Calculated properties

Calculations on a free-standing (111) film of 5 cation layers cut from non-polar orthorhombic (Pbcn) Hf0.5Zr0.5O2 (indexed on a 4.9 × 5.7 × 5.2 Å cell, Hf and Zr in alternate planes, with 4 H2O taken up on each face per 48 Å² cell) with PBEsol on r2SCAN+rVV10 geometries (remark: the same calculation in r2SCAN+rVV10 missed its lab check) yield a γ_surf (mean of both faces, relative to the crystal and free H2O at 0 K) of -0.40 J/m2 and an energy of adsorption on the initially bare film, per H₂O (negative when energetically favoured) of -1.286 eV. With HSE06, we obtain for Hf₀.₅Zr₀.₅O₂ in the polar orthorhombic Pca2_1 structure with La replacing 3.12% and Sc replacing 3.12% of the cations, charge-balanced by vacancies on 1.56% of the O sites (stress-free, one Hf₁₅Zr₁₅LaScO₆₃ SQS, monodomain, 1 = long axis, 3 = polarization direction with fluorite as the nonpolar reference) (remark: not checked against measurements) a second-order elastic constant C11 of 350 GPa, a second-order elastic constant C22 of 387 GPa, a second-order elastic constant C33 of 388 GPa, a second-order elastic constant C23 of 124 GPa, a second-order elastic constant C13 of 102 GPa and a second-order elastic constant C12 of 133 GPa.